Computed values

Crystal & Space group & Case & Method & CH3 adsorption energy using the revised PBE functional of Hammer, Hansen and Nørskov [eV] \\
\hline
lanthanum platinum silicide LaPtSi & I4_1md, No. 109 & (1 1 2) surface & RPBE & 0.38 \\